First-principles data

At the r2SCAN+rVV10 level, Ga2CrTe4 (space group P-3m1) (remark: the magnetic order is undecided) shows a net magnetic moment μ of 0.53 μB/atom. At the r²SCAN level, Al₄Au₃Zr₂ (space group Cmce) shows a net magnetic moment μ of 0.00 μB/atom. At the r2SCAN+rVV10 level, Sn₂₃TiGe₈Te₃₂ (space group Cm) (remark: the magnetic order is undecided) shows a net magnetic moment μ of 0.03 μB/atom. According to r²SCAN, AlNi₆Si (space group P4/mmm) has a net magnetic moment μ of 0.15 μB/atom. At the r2SCAN+U level, 9R-barium manganite shows a net magnetic moment μ of 0.00 μB/atom. At the r²SCAN level, Al₂WV₃C₂ (space group P6₃/mmc) shows a net magnetic moment μ of 0.00 μB/atom. According to r2SCAN+U+rVV10, MnTaOF₅·4H₂O (space group P2₁) (remark: the magnetic order is undecided) has a net magnetic moment μ of 0.25 μB/atom. According to r2SCAN+U, FeNaAs₂O₇ (space group P2₁/c) has a net magnetic moment μ of 0.00 μB/atom. According to HSE06+D3, SnMgF₄ (space group C2) has a net magnetic moment μ of 0.00 μB/atom. According to r²SCAN, CdP₄ (cadmium tetraphosphide) (space group P2₁/c) has a net magnetic moment μ of 0.00 μB/atom. At the r²SCAN level, Ga₃Cu₂Sr (space group Cmcm) shows a net magnetic moment μ of 0.00 μB/atom. According to r²SCAN, In₂CdAg₂S₅ (space group I-42d) has a net magnetic moment μ of 0.00 μB/atom.